Simulation summary

| Formula | System | Theory | Remark | Result |
|---|---|---|---|---|
| 4H-CSi | O-Si pair (O_C–Si_C), ground-state structure at each charge state q | r2SCAN | not checked against measurements | Ω_rel at q = 0 17.3 Å3; dE_f/dε for biaxial strain in the (001) plane, tension positive, q = 0 -396 meV/%; lowest slope of formation energy vs. tensile strain among defect orientations, uniaxial stress along [100], charge 0 -245 meV/%; maximum ∂E_form/∂ε over orientations, uniaxial tension along [100] with lateral relaxation, charge state 0 4 meV/% |
| wurtzite GaN | Cd-P pair (Cd_Ga–P_N), ground-state structure at each charge state q | r2SCAN | not checked against measurements | Ω_rel at q = 0 21.1 Å3; dE_f/dε for biaxial strain in the (001) plane, tension positive, q = 0 -350 meV/%; lowest slope of formation energy vs. tensile strain among defect orientations, uniaxial stress along [100], charge 0 -174 meV/%; maximum ∂E_form/∂ε over orientations, uniaxial tension along [100] with lateral relaxation, charge state 0 -90 meV/% |
| ferroelectric orthorhombic HfO2 | Sr-vacancy pair (Sr_Hf–V_O), ground-state structure at each charge state q | r2SCAN | not checked against measurements | defect relaxation volume in charge state -1 at E_F = E_VBM 9.4 Å3; charge-state -1 relaxation volume, Fermi level pinned to the conduction band edge 7.6 Å3 |
| B1 MgO | Sc-H pair (Sc_Mg–H_i), ground-state structure at each charge state q | DD-r2SCAN | the pair may not be bound; not checked against measurements | defect relaxation volume in charge state +2 at E_F = E_VBM 10.8 Å3; charge-state +2 relaxation volume, Fermi level pinned to the conduction band edge 31.5 Å3; gradient of formation energy against tensile biaxial strain, (001) plane, charge +2, p-type limit (E_F at VBM) -170 meV/%; lowest slope of formation energy vs. tensile strain among defect orientations, uniaxial stress along [110], charge +2, Fermi level at the valence band maximum -99 meV/%; maximum strain derivative of the defect formation energy over orientations, uniaxial tension along [110], charge state +2, Fermi level at the VBM -60 meV/% |